DFT results

r²SCAN's bands fitted to HSE06's (with spin-orbit coupling) gives ZrMgO₃ in No. 161 a SOC-included HSE06 gap of the input bands of 6.44 eV.
r²SCAN's bands fitted to HSE06's (with spin-orbit coupling) gives 2H-GaS a SOC-included HSE06 gap of the input bands of 2.29 eV.